Simulation summary

amorphous InGaZnO₄ cooled from the melt at 3 K/ps, Ga atom (bonded to 4 O at 1.82 to 1.91 Å), defect-free, quenched sample 1; HSE06 on r2SCAN geometries (remark: such values missed their lab check; a learned potential made the glass); ⁷¹Ga quadrupolar coupling constant C_Q 23.5 MHz